With Boltzmann transport at a constant relaxation time (r2SCAN's bands fitted to HSE06's, with spin-orbit coupling), we obtain for Au3TaTe4 (P-43m) (temperature: 300, bands: hse06, doping: 19) a Seebeck coefficient at 300 K and an electron concentration of 10¹⁹ cm⁻³ in the constant relaxation time approximation of -539 uV/K, a m*_cond (10¹⁹ electrons/cm³, 300 K) of 2.64 m_e, an electron Fermi-surface complexity factor (carrier density 10¹⁹ cm⁻³, T = 300 K) of 4.0, a power factor S²σ at optimal electron doping at 300 K for a relaxation time of 10 fs of 23.1 μW/(cm K²), a (S²σ)_max for electron doping along the highest-PF axis (CRTA, τ = 10 fs, T = 300 K) of 23.1 μW/(cm K²) and a thermoelectric power factor (PF) anisotropy ratio, best/worst axis, with electron doping optimized for the best axis (T = 300 K) of 1.0.
With a constant relaxation time in r2SCAN, we obtain for SrAlGeH (P3m1, no. 156) (temperature: 300, doping: 19) a Seebeck coefficient at 300 K and an electron concentration of 10¹⁹ cm⁻³ in the constant relaxation time approximation of -342 uV/K and a Seebeck coefficient at 300 K and a hole concentration of 10¹⁹ cm⁻³ in the constant relaxation time approximation of 277 uV/K.